- GaAs with 1.5×10¹⁴ cm⁻³ Ge at +0.4% strain: VASP (r2SCAN) E$_{B}$ 26.9 meV, root mean square (RMS) radius 3.61 nm, freeze-out temperature 46.3 K